Simulation summary

Q: What does anisotropic Eliashberg theory in r2SCAN give for BaIrGe3 (space group I4mm)?
A: The superconducting temperature by anisotropic Eliashberg theory in r2SCAN is 0.2 K.

Q: What does anisotropic Eliashberg theory in r2SCAN give for ZrW<sub>7</sub> (space group P4/mmm)?
A: The superconducting temperature by anisotropic Eliashberg theory in r2SCAN is 0.0 K.

Task: estimate the anisotropic Eliashberg theory in r2SCAN result for Sc<sub>6</sub>Sb<sub>5</sub>Se (space group C2/m).
Answer: superconducting temperature by anisotropic Eliashberg theory in r2SCAN 0.0 K

Q: What does anisotropic Eliashberg theory in r2SCAN give for Pr<sub>4</sub>Ge<sub>2</sub>I<sub>3</sub> (space group P-3m1)?
A: The superconducting temperature by anisotropic Eliashberg theory in r2SCAN is 0.0 K.

Task: estimate the anisotropic Eliashberg theory in r2SCAN result for Ti<sub>2</sub>V<sub>2</sub>C<sub>3</sub> (space group C2/m).
Answer: superconducting temperature by anisotropic Eliashberg theory in r2SCAN 0.0 K

Task: estimate the anisotropic Eliashberg theory in r2SCAN result for CaIr<sub>4</sub>Si<sub>3</sub> (space group P4/mmm).
Answer: superconducting temperature by anisotropic Eliashberg theory in r2SCAN 0.0 K

Task: estimate the anisotropic Eliashberg theory in r2SCAN result for ordered YSe<sub>0.8</sub>S<sub>0.2</sub> (space group R-3m).
Answer: superconducting temperature by anisotropic Eliashberg theory in r2SCAN 5.8 K

Task: estimate the anisotropic Eliashberg theory in r2SCAN result for ScHf<sub>2</sub>N<sub>3</sub> (space group P-3m1).
Answer: superconducting temperature by anisotropic Eliashberg theory in r2SCAN 4.7 K

Q: What does anisotropic Eliashberg theory in r2SCAN give for ordered Hf<sub>0.75</sub>Zr<sub>0.25</sub>N (space group P-6m2)?
A: The superconducting temperature by anisotropic Eliashberg theory in r2SCAN is 0.0 K.

Q: What does anisotropic Eliashberg theory in r2SCAN give for Ti2InN (space group P63/mmc)?
A: The superconducting temperature by anisotropic Eliashberg theory in r2SCAN is 1.8 K.
In the lab, it shows a superconducting temperature of 7.3 K (Cr2AlC type, polycrystal, resistivity).

Task: estimate the anisotropic Eliashberg theory in r2SCAN result for RuZn<sub>5</sub> (space group Immm).
Answer: superconducting temperature by anisotropic Eliashberg theory in r2SCAN 0.0 K

Q: What does anisotropic Eliashberg theory in r2SCAN give for Pr<sub>2</sub>Ni<sub>2</sub>In (space group P4/mbm)?
A: The superconducting temperature by anisotropic Eliashberg theory in r2SCAN is 1.0 K.

Q: What does anisotropic Eliashberg theory in r2SCAN give for Zr<sub>6</sub>N<sub>5</sub> (space group C2/m)?
A: The superconducting temperature by anisotropic Eliashberg theory in r2SCAN is 5.0 K.

Q: What does anisotropic Eliashberg theory in r2SCAN give for SrRhGe<sub>2</sub> (space group Cmcm)?
A: The superconducting temperature by anisotropic Eliashberg theory in r2SCAN is 3.3 K.

Task: estimate the anisotropic Eliashberg theory in r2SCAN result for Ni3Sn2 (space group Pnma).
Answer: superconducting temperature by anisotropic Eliashberg theory in r2SCAN 0.0 K

Task: estimate the anisotropic Eliashberg theory in r2SCAN result for BaErCd<sub>4</sub> (space group P6/mmm).
Answer: superconducting temperature by anisotropic Eliashberg theory in r2SCAN 1.0 K